Computed values

[HSE06] BaZnGa3 (space group #119): energy of formation = -0.43 eV/atom
[r2SCAN] Y2LuCd3 (space group #164): energy of formation = -0.40 eV/atom